Calculated properties

## Ba2Mg3F10 (C2/m, no. 12), point defect O_F, 4i position, fractional coordinates 0.37, 0, 0.26
HSE06 results
transition level above valence band (+1/0): 1.80 eV
transition level below conduction band (+1/0): 7.69 eV
transition level above valence band (0/-1): 4.42 eV
transition level below conduction band (0/-1): 5.06 eV

## Sr4FeSbO8(010) (Cmmm, no. 65), outermost layer 2 O, subsurface 2 Sr, from the bulk band edges
HSE06 results
electron affinity: 0.76 eV